First-principles data

Pt5Cu (Cmmm), (010) surface, 11.6 Å film / PBEsol / work function 5.76 eV